Computed values

When As2AuCuSr2 [#187] is calculated with HSE06, the bulk modulus B is 60 GPa.
When Al3Bi4In [#156] is calculated with SevenNet-l3i5 (machine-learned potential), the bulk modulus B is 36 GPa.
When Ga4HgP4S [#160] is calculated with PBEsol, the bulk modulus B is 80 GPa.
We ran PET-OMAD-S (machine-learned potential) on C4Ti3V [#221] and found that its bulk modulus B is 256 GPa.
We ran MACE-MPA-0+D3(BJ) (machine-learned potential) on Al2H2SSe [#1] and found that its bulk modulus B is 19 GPa.
We ran PBEsol on BCo3Ti [#221] and found that its bulk modulus B is 239 GPa.
We ran PBEsol on As2Ba4BrH [#166] and found that its bulk modulus B is 20 GPa.
We ran SevenNet-l3i5 (machine-learned potential) on ScInOSe2 [P4/nmm] and found that its bulk modulus B is 45 GPa.